Calculated properties

Within r2SCAN+rVV10//rev-vdW-DF2, the reaction 2 Ni(PF3)4(g) + SiCl4(g) + 2 H2(g) → Ni2Si(s) + 8 PF3(g) + 4 HCl(g) (remark: this method missed its lab check, putting depositions too far uphill) is found to have a ZPE-uncorrected reaction energy (electronic energies only) of 6.83 eV, a reaction free energy at 200 °C with each gas at 1 bar of 1.00 eV, a reaction free energy at 300 °C with each gas at 1 bar of -0.10 eV and a reaction free energy at 400 °C with each gas at 1 bar of -1.19 eV.
Within r2SCAN ΔSCF on r2SCAN+rVV10 geometries, a Si atom (bonded to 4 Cl, and to 2 O of the surface) of intact adsorbed SiCl4 on am-InGaZnO₄ with a surface OH concentration of 6.9 per nm² (adsorbed at a surface density of 0.86 × 10¹⁴ per cm²) (remark: not checked against measurements; one small patch, and a learned potential made the glass; the surface is metastable, as it has a lower form; at best metastable, as a reacted form is lower) is found to have a Si 2p3/2 binding energy shift relative to Si bonded to 4 Cl in gas-phase SiCl₄ of -1.91 eV, a Si 2p3/2 BE shift, initial-state part (reference: Si bonded to 4 Cl in gas-phase SiCl₄) of -0.53 eV and a screening contribution to the Si 2p3/2 binding energy shift with respect to Si bound to 4 Cl atoms in gaseous SiCl₄ of -1.38 eV.
the third transition state in the aqueous cleavage of the Si-N bond of Si(OH)3-NHSi(CH3)3 (a cluster model of SiCN) by F⁻ (3 further explicit waters, etchant at 1 mol/L, associative path; at this point: H transfer) was studied in B3LYP-D4/C-PCM, where its Si-N bond distance (bond to the leaving group) equals 2.015 Å and its magnitude of the unstable-mode frequency equals 772 cm^-1.
Within r2SCAN+rVV10, the band of the Mo-O stretch of O bonded to Mo and Si (mixed with the Si-O stretch of O bonded to Mo and Si; one mode per cell) at the reacting site after the step O-MoCl4* + H2O + H2O → O-MoCl3(OH)* + HCl + H2O (earlier: MoCl5 binds at O-H and loses Cl as HCl) on α-cristobalite SiO₂(101) slab bearing 4.9 single silanols (≡Si-OH) per square nanometer of surface (supercell cross-section 1.6 nm²) (remark: the product may have lower forms) is found to have a mean bond distance of the stretching bonds of 1.800 Å, an axial component of the bond's Cartesian interatomic force constant of 28.4 eV/Å² and a weight of the assigned motion in the band of 51 %.